r2SCAN-L run on Hf-Cu-Zn compound Hf2CuZn6 in No. 164 finished: density of states within about 0.4 eV of the Fermi level = 0.601 states/eV per atom
DFT-r2SCAN run on lithium zinc gallium selenide LiZn2GaSe4 in No. 121, neutral V_Se, 40-atom cell finished: mean outward shift of the defect site's first shell of neighbours = -0.138 Å, largest shift of a host atom = 0.697 Å
DFT (LDA) run on AlIn5P5Sb in No. 156, Ge_P (site 2 of 5), 1 in 15 (remark: doubtful: it includes the strain energy of another functional's geometry) finished: substitution energy = 1.2 eV
DFT-HSE06 run on calcium titanium oxide CaTi2O4 in No. 63, Na_Ti, 1 in 12 finished: density of states within about 0.4 eV of the Fermi level = 0.093 states/eV per atom
PET-OMat-S (machine-learned potential) run on Mg-Hf-Ir compound MgHf5Ir6 in No. 71, (001) slab, 6.5 Å film finished: surface energy = 1.9 J/m2
DFT-r2SCAN run on SnSc6GeN in No. 216 finished: density of states within about 0.4 eV of the Fermi level = 1.013 states/eV per atom, energy of mixing from Sc6Sn2N and Sc6Ge2N in the Fm-3m structure = 9.818 meV/atom
DFT-r2SCAN run on RhAsTe in P21/c finished: density of states within about 0.4 eV of the Fermi level = 0.115 states/eV per atom
DFT-r2SCAN run on Ni-Ag-Al compound NiAg2Al4 in No. 107, neutral Ni_Ag (site 2 of 2), 35-atom cell finished: density of states within about 0.4 eV of the Fermi level = 0.371 states/eV per atom
BLYP run on barium zinc antimonide BaZn2Sb2 in No. 129, (100) slab, 12.6 Å film finished: calculated band gap = 0.0 eV
vdW-DF2 run on Ca-Pd-In compound Ca4PdIn in No. 15, (110) slab, 14.5 Å film (remark: doubtful: it includes the strain energy of another functional's geometry) finished: surface energy = 0.6 J/m2
MACE-MPA-0 (machine-learned potential) run on Pd4CuSn in C2/m finished: volume = 16 Å³/atom
DFT-r2SCAN run on zirconium niobium nickel silicide ZrNbNi2Si4 in No. 99 finished: density of states within about 0.4 eV of the Fermi level = 0.562 states/eV per atom
DFT-r2SCAN run on monoclinic ZnAs2, (001) slab, 7.8 Å film finished: electron affinity = 3.8 eV
DFT-HSE06 run on La-Tl compound La5Tl3 in No. 15, neutral La_Tl (next to 8 La and 2 Tl), 32-atom cell, Tl-rich (remark: doubtful: it includes the strain energy of another functional's geometry) finished: formation energy = 2.2 eV
DFT-PBEsol run on strontium manganese nickel germanide SrMnNiGe2 in No. 119 finished: density of states within about 0.2 eV of the Fermi level = 0.658 states/eV per atom, spin polarisation near the Fermi level = 10.53 %, shear modulus (Hill average) = 43.54 GPa, Young's modulus (Hill average) = 109.2 GPa, elastic constant C11 = 144.3 GPa, elastic constant C12 = 23.09 GPa
DFT-HSE06 run on Ag3PSe4 in No. 121 finished: calculated widest gap near the Fermi level = 1.278 eV, calculated gap between filled and empty levels = 1.278 eV